Computed values

## Co1 Sn6 Y2 in Cmmm, (130) facet, no spin
DFT (r2SCAN) results
surface energy γ: 0.9 J/m²

## Ru3 Si2 Y1 in P6/mmm, (20-21) facet
DFT (r2SCAN) results
surface energy γ: 1.9 J/m²

## orthorhombic ZnSnN2 in Pna21, (100) surface
r²SCAN+rVV10 results
surface energy γ: 1.9 J/m²

## As4 Te4 in P21/c, (041) facet
r²SCAN+rVV10 results
surface energy γ: 0.2 J/m²